Computed values

[rigid-ion Morse (force field)] rhombohedral magnesium metasilicate (R32, No. 155): Hill-averaged shear modulus G_H = 75.20 GPa, Hill-averaged Young's modulus = 202.0 GPa, c11 = 339.9 GPa, c12 = 177.6 GPa, c13 = 110.5 GPa, c33 = 457.0 GPa; vs expt.: MgSiO3 (bridgmanite, Pnma): shear modulus = 184.2 GPa; MgSiO3 (phase not stated): Young's modulus = 90 GPa (ceramic)
[PET-OMat-S (machine-learned potential)] rhombohedral Ru2Cu5Al5 (R3, No. 146): Hill-averaged shear modulus G_H = 43.18 GPa, Hill-averaged Young's modulus = 116.8 GPa, c11 = 172.8 GPa, c12 = 123.2 GPa, c13 = 86.91 GPa, c33 = 255.7 GPa
[GFN1-xTB (tight binding)] zinc blende SiGe: Hill-averaged shear modulus G_H = 39.32 GPa, Hill-averaged Young's modulus = 100.7 GPa, c11 = 114.8 GPa, c12 = 57.39 GPa, c44 = 48.57 GPa
[PET-OMAD-S (machine-learned potential)] cubic strontium tin oxide (Pm-3m, No. 221), at the lattice parameters of BaSnO3: Hill-averaged shear modulus G_H = 81.00 GPa, Hill-averaged Young's modulus = 198.3 GPa, c11 = 241.1 GPa, c12 = 59.38 GPa, c44 = 75.01 GPa, Voigt-Reuss-Hill Poisson ratio ν_VRH = 0.224
[MACE-MPA-0 (machine-learned potential)] Cd5Zn2SSe6 (R3m): Hill-averaged shear modulus G_H = 15.21 GPa, Hill-averaged Young's modulus = 40.97 GPa, c11 = 68.66 GPa, c12 = 33.15 GPa, c13 = 29.35 GPa, c33 = 80.53 GPa
[MACE-MPA-0 (machine-learned potential)] cubic vanadium monohydride (Fm-3m, No. 225), at the lattice parameters of NiH: Hill-averaged shear modulus G_H = 79.31 GPa, Hill-averaged Young's modulus = 221.9 GPa, c11 = 433.6 GPa, c12 = 334.1 GPa, c44 = 108.4 GPa, Voigt-Reuss-Hill Poisson ratio ν_VRH = 0.399
[PET-OMAD-S (machine-learned potential)] NbW2CN2 (P-6m2): Hill-averaged shear modulus G_H = 203.7 GPa, Hill-averaged Young's modulus = 511.3 GPa, c11 = 584.1 GPa, c12 = 207.8 GPa, c13 = 211.8 GPa, c33 = 708.4 GPa
[r²SCAN+D3(BJ)] AuBr (P42/ncm): Hill-averaged shear modulus G_H = 7.65 GPa, Hill-averaged Young's modulus = 20.21 GPa, c11 = 28.23 GPa, c12 = 18.88 GPa, c13 = 14.13 GPa
[rigid-ion Morse (force field)] TiSiO4 (Cmmm): Hill-averaged shear modulus G_H = 128.8 GPa, Hill-averaged Young's modulus = 332.9 GPa, Voigt-Reuss-Hill Poisson ratio ν_VRH = 0.293, polycrystalline longitudinal sound velocity = 10.31 km s⁻¹, S-wave velocity of the polycrystalline material = 5.581 km s⁻¹, elastic Debye temperature θ_D = 879.6 K
[EAM (force field)] CoAgCuAl (I-4m2): Hill-averaged shear modulus G_H = 38.15 GPa, Hill-averaged Young's modulus = 104.1 GPa, Voigt-Reuss-Hill Poisson ratio ν_VRH = 0.364, polycrystalline longitudinal sound velocity = 4.913 km s⁻¹, S-wave velocity of the polycrystalline material = 2.271 km s⁻¹, elastic Debye temperature θ_D = 312.8 K
[PET-MAD-S 1.6 (machine-learned potential)] orthorhombic CuAlSSe (Pmm2, No. 25): Hill-averaged shear modulus G_H = 31.61 GPa, Hill-averaged Young's modulus = 83.30 GPa, Voigt-Reuss-Hill Poisson ratio ν_VRH = 0.318, polycrystalline longitudinal sound velocity = 5.299 km s⁻¹, S-wave velocity of the polycrystalline material = 2.739 km s⁻¹, elastic Debye temperature θ_D = 337.1 K
[PET-OMAD-S (machine-learned potential)] trigonal NaAgCl2 (P-3m1, No. 164): Hill-averaged shear modulus G_H = 11.88 GPa, Hill-averaged Young's modulus = 32.00 GPa, ω_max(Γ) of the simulation cell = 237.1 cm-1, configurational energy (P3m1 ordering taken as zero) = -2.525 meV per atom, Voigt-Reuss-Hill Poisson ratio ν_VRH = 0.347, polycrystalline longitudinal sound velocity = 3.569 km s⁻¹